Simulation summary

the La-Pd-Zn-Hg compound La2Pd4ZnHg3 [C222] was studied in DFT-PBEsol, where its cell volume per atom equals 20.9 Å^3/atom.
Within SevenNet-0 (machine-learned potential), the Mg-Nb-Co compound MgNbCo2 [Fm-3m] is found to have a cell volume per atom of 13.9 Å^3/atom.
Within DFT-PBEsol, MgYPt2Si2 (magnesium yttrium platinum silicide) [P-3m1] is found to have a cell volume per atom of 17.1 Å^3/atom.
Within PET-OMAD-S (machine-learned potential), the Ta-Nb-In compound TaNbIn [I4mm] is found to have a cell volume per atom of 18.8 Å^3/atom.
Within PET-OMat-S (machine-learned potential), RbK2I3 (rubidium potassium iodide) [Immm] is found to have a cell volume per atom of 48.5 Å^3/atom.
Within OFR2, Ta2Ir5RuSi4 (tantalum iridium ruthenium silicide) [I4/mmm] is found to have a cell volume per atom of 13.7 Å^3/atom.
Within r²SCAN+rVV10, Ni8Sn2Sb (nickel tin antimonide) [Immm] is found to have a cell volume per atom of 13.2 Å^3/atom.
Mg3Au2In3Ge (magnesium gold indium germanide) [Cm] was studied in DFT-PBEsol, where its cell volume per atom equals 21.3 Å^3/atom.
Sc2Bi2TeSe [P4mm] was studied in DFT-PBEsol, where its cell volume per atom equals 25.4 Å^3/atom.
the Ca-La-Pd-Au compound CaLaPdAu [F-43m] was studied in DFT-r2SCAN, where its cell volume per atom equals 24.3 Å^3/atom.
Within PET-OMat-S (machine-learned potential), Hf3IrAl3Si2 (hafnium iridium aluminum silicide) [P-62m] is found to have a cell volume per atom of 16.8 Å^3/atom.
SrMo3W3S8 (strontium molybdenum tungsten sulfide) [P1] was studied in DFT-PBEsol, where its cell volume per atom equals 18.4 Å^3/atom.
Within DFT-PBEsol, Y4N2STeSe [Cm] is found to have a cell volume per atom of 22.4 Å^3/atom.
CaInF6 (calcium indium fluoride) [Fm-3m] was studied in DFT-r2SCAN, where its cell volume per atom equals 20.0 Å^3/atom.
In5AlAsP5 [R3] was studied in DFT-HSE06, where its cell volume per atom equals 25.1 Å^3/atom.
Within MACE-MPA-0 (machine-learned potential), the Hf-Mn-Fe compound Hf5MnFe4 [P4/mmm] is found to have a cell volume per atom of 15.5 Å^3/atom.
Within DFT-PBEsol, ScHfZr2 [Pnma] is found to have a cell volume per atom of 22.3 Å^3/atom.
Within MACE-MPA-0 (machine-learned potential), HfVGe (hafnium vanadium germanide) [Fmmm] is found to have a cell volume per atom of 16.7 Å^3/atom.
Within DFT-HSE06, Tl3ClBr2 [P-3m1] is found to have a cell volume per atom of 37.2 Å^3/atom.
In3P2Sb [I-4m2] was studied in DFT-r2SCAN, where its cell volume per atom equals 28.7 Å^3/atom.
the Sc-Fe-Cu compound Sc4FeCu3 [Pmmm] was studied in DFT-PBEsol, where its cell volume per atom equals 16.0 Å^3/atom.
K3ScH5F [P1] was studied in DFT-PBEsol, where its cell volume per atom equals 17.6 Å^3/atom.
Bi7SbS12 [Pm] was studied in rev-vdW-DF2, where its cell volume per atom equals 24.9 Å^3/atom.
Within DFT (LDA), OsOBr2 [Immm] is found to have a cell volume per atom of 19.1 Å^3/atom.